DFT results

- M-phase (P21/c) Hf0.5Zr0.5O2 (011) film with 8 layers of metal ions and vacuum on both sides, alternating Hf and Zr planes, 1 NH3 adsorbed per 38 Å² cell on each surface: r²SCAN+rVV10 (remark: not checked against measurements; sensitive to the arrangement of H) spacing between cation layers 7 and 8 (counted from the face with the higher vacuum level) 1.412 Å
- a free-standing (112) film of 8 cation layers cut from tetragonal (P42/nmc) HfO2, indexed on a 3.6 × 3.6 × 5.2 Å cell, with 3 × (O replaced by 2 F) on each face per 36 Å² cell: r²SCAN+rVV10 (remark: not checked against measurements; it may have no barrier to the lower form; only metastable) spacing between cation layers 7 and 8 (counted from the face with the higher vacuum level) 1.758 Å